r²SCAN+rVV10 with HSE06 band edges predicts that tetragonal LaOF(100) grown on HfO2(110) (Pca21) has a valence offset (film less substrate) of -0.20 eV and a conduction offset (film less substrate) of 0.15 eV.
r²SCAN+rVV10 with HSE06 band edges gives P-3m1 ZrS2(0001) on P21/m HfSe3(001) a valence offset (film less substrate) of -1.12 eV and a conduction offset (film less substrate) of -0.28 eV.